DFT results

| formula | case | functional | remark | result |
|---|---|---|---|---|
| clean stepped Si(001)-2×1 with rebonded SB steps | reaction NH3(g) → NH2* + H* (dissociative adsorption) at two neighbouring rebonded atoms at a step's foot (bare Si and bare Si), lateral cell area of 4.73 nm² | r²SCAN+rVV10 | its electronic state is in doubt; other bonds change too; the steps were kept buckled, though a level form with spins is lower in some methods | ΔZPE‡ (transition state minus adsorbed state) -0.18 eV; ZPE correction to the apparent activation barrier, measured from the separated reactants -0.03 eV |
| α-cristobalite SiO2(101) with 4.9 single Si-OH groups per nm² | reaction O-Hf(OEt)3* → O-HfH(OEt)2* + MeCH=O (β-hydride elimination; following O-H* + Hf(OEt)4 → O-Hf(OEt)3* + EtOH; the grafted Hf is bonded to one O and one OH of the surface), lateral cell area of 1.63 nm² | r²SCAN+rVV10 | the saddle may be that of another motion | ΔE_ZPE of activation -0.16 eV |
| otherwise H-terminated Si(001)-(2×1) | reaction F* + H* → HF(g) (recombinative desorption) at the two atoms of one dimer (Si-F and Ge-H), lateral cell size 2.36 nm² | r²SCAN+rVV10 | - | zero-point correction to the activation barrier -0.04 eV; zero-point correction to the reaction energy (to the separated products) -0.03 eV |